{"formula": "TiTa2Si6(001) slab", "sg": "C222, #21", "case": "19.8 Å film", "xc": "WC", "work function [eV]": 4.04}
{"formula": "HfZrSi2Se2", "sg": "Imma, #74", "xc": "PBEsol", "ρ_calc [g/cm³]": 7.506, "average distance from each atom to its closest neighbor [angstrom]": 2.658, "cell parameter a [angstrom]": 5.048, "lattice constant b [angstrom]": 5.048, "c [angstrom]": 16.80, "avg. distance from Zr to its 9 NNs [angstrom]": 2.795}
{"formula": "PbSbAsO6", "sg": "P312", "xc": "SevenNet-l3i5 (machine-learned potential)", "cell volume per atom [Å³/atom]": 14.3}
{"formula": "sphalerite-type cadmium selenide(110) slab", "case": "8.8 Å film", "xc": "HSE06@PBE", "E_vac − E_VBM [eV]": 6.29, "measured": "CdSe (phase not stated): ionisation energy 6.62 eV (single crystal, (110) face, 1x1 surface)"}
{"formula": "VS2O8", "sg": "R3, #146", "xc": "PBE", "maximum atom-resolved spin moment [Bohr magnetons]": 1.035}
{"formula": "ordered Hf0.5Ti0.5Si(110) slab", "sg": "P21/m, #11", "case": "12.0 Å film", "xc": "r2SCAN", "work function [eV]": 3.34}
{"formula": "NaSr2O6Cl", "sg": "Fm-3m, #225", "case": "V(Na)^{0} defect, 40-atom cell", "xc": "PBEsol", "average outward displacement of the defect's nearest neighbors [angstrom]": 0.011, "greatest distance moved by any host atom [angstrom]": 0.075}
{"formula": "La3Sn", "sg": "Pm-3m, #221", "case": "Cd(Sn) defect, 1 in 8", "xc": "PET-OMAD-S (machine-learned potential)", "substitution energy [eV]": 1.28}
{"formula": "ordered AlTe0.5Se0.5", "case": "Cl(Se) defect in a sheet, 1 in 9", "xc": "PBEsol", "net magnetic moment of the simulation cell (spin only) [Bohr magnetons]": 1, "maximum atom-resolved spin moment [Bohr magnetons]": 0.024}
{"formula": "silica", "case": "(001)-oriented slab, about 7 Å thick, with Se for the outermost O", "xc": "HSE06@PBE", "computed lowest direct bandgap [eV]": 3.583}
{"formula": "La2FeAlO6", "sg": "R-3, #148", "xc": "PBE", "remark": "not the ground state", "net magnetic moment μ [Bohr magnetons per atom]": 0.50}
{"formula": "ordered Si0.5Ge0.5(11-20) slab", "sg": "P3m1, #156", "case": "4.0 Å film, hydrogen-capped", "xc": "PBE", "E_vac − E_VBM [eV]": 5.04}